DFT results

Compound & Symmetry & Case & Theory & Nearest-neighbour Mo–Al distance, charge state +3 [Å] & Nearest-neighbour Mo–Al distance, charge state +2 [Å] & Nearest-neighbour Mo–Al distance, charge state +1 [Å] & Nearest-neighbour Mo–Al distance, charge state 0 [Å] \\
\hline
ordered In$_{0.25}$Al$_{0.75}$As & #215 & interstitial molybdenum atom, alloy with ordered site occupancies & DD-RSH-CAM & 2.73 & 2.60 & 2.57 & 2.55 \\